First-principles data

Compound, Space group, Functional, Energy of formation [eV per atom]
O6 Sr2 Ti1 Zr1, "P4/mmm, #123", MACE-MPA-0 (machine-learned potential), -3.30
Li1 N3 Si2, "Cmc21, #36", LDA, -1.67